compound  space group  method  result
Mn5FeGe3  P63/mcm, no. 193  DFT-r2SCAN  partial DOS of Mn 3d states at EF per eV and Mn atom 0.70; partial DOS of Fe 3d states at EF per eV and Fe atom 0.64; partial DOS of Ge 4s states at EF per eV and Ge atom 0.032; partial DOS of Ge 4p states at EF per eV and Ge atom 0.20
LaScSe2  R3m, no. 160  DFT-r2SCAN  partial DOS of La 5d states at EF per eV and La atom 0.49; partial DOS of La 4f states at EF per eV and La atom 0.12; partial DOS of Sc 3d states at EF per eV and Sc atom 0.59; partial DOS of Se 4p states at EF per eV and Se atom 0.028
Hf3NbRu4  Pmmm, no. 47  DFT-r2SCAN  partial DOS of Hf 5d states at EF per eV and Hf atom 0.19; partial DOS of Nb 4d states at EF per eV and Nb atom 0.90; partial DOS of Ru 4d states at EF per eV and Ru atom 0.50
ordered TiGe0.25Si1.75  P-1, no. 2  DFT-r2SCAN  partial DOS of Ti 3d states at EF per eV and Ti atom 0.50; partial DOS of Ge 4s states at EF per eV and Ge atom 0.006; partial DOS of Ge 4p states at EF per eV and Ge atom 0.059; partial DOS of Si 3p states at EF per eV and Si atom 0.069